First-principles data

Formula, Symmetry, Functional, Remark, Energy of mixing from Ca2Ni and Sr2Ni in the C2/m structure [meV/atom]
ordered Sr1.75Ca0.25Ni, P1, HSE06, doubtful: it includes the strain energy of another functional's geometry, 3.950